Simulation summary

- 2H-aluminum nitride, Au substituting for Al (Au_Al), charge -1, spin 1/2, about C3v symmetry, nucleus: Al with 4 N at 1.84 to 1.91 Å, 3.09 Å from the atom with the most spin, mean of 3 alike: HSE06 hybrid DFT aluminum-27 nuclear quadrupole coupling eQV_zz/h -3.10 MHz, η_EFG 0.70, ∫(ρ↑ − ρ↓) dV over the atom's Voronoi cell 0.004 electrons, d-orbital spin population in the atom's PAW sphere 0.002 electrons
- alpha-alumina, La substituting for Al adjacent to a missing O atom (La_Al–v_O), charge -1, spin 1/2, about C1 symmetry, nucleus: Al with 5 O at 1.87 to 2.06 Å, 2.96 Å from the atom with the most spin: PBEsol on HSE06 geometries aluminum-27 nuclear quadrupole coupling eQV_zz/h -8.57 MHz, ∫(ρ↑ − ρ↓) dV over the atom's Voronoi cell 0.019 electrons